Calculated properties

crystal	space group	theory	remark	enthalpy of formation [eV atom⁻¹]
trigonal I<sub>6</sub>IrLi<sub>2</sub>	P-31m, #162	SCAN+rVV10	-	-0.86
orthorhombic AgInS<sub>4</sub>Sb	Imma, #74	r2SCAN meta-GGA	-	-0.42
hexagonal AuCa<sub>3</sub>GeIn<sub>3</sub>Si	P-6, #174	MS2	doubtful: it includes the strain energy of another functional's geometry	-0.55
Ba2Ga2O5	C2/m	r2SCAN meta-GGA	-	-2.49